| crystal | space group | system | theory | Re–As nearest-neighbour bond length for charge +2 [angstrom] | distance of the Re atom from the lattice site, charge +2 [angstrom] | Re–As nearest-neighbour bond length for charge 0 [angstrom] | distance of the Re atom from the lattice site, charge 0 [angstrom] |
|---|---|---|---|---|---|---|---|
| cubic Al8SbAs7 | #216 | rhenium-for-aluminum substitution, ordered-alloy host, Wyckoff position 16e, coordinated by 3 As and 1 Sb (mean bond length 2.49 Å) | r²SCAN | 2.42 | 0.07 | 2.42 | 0.02 |